DFT results

[r2SCAN+U] Sn2MoO6 (P321): net spin moment = 0.00 Bohr magnetons per atom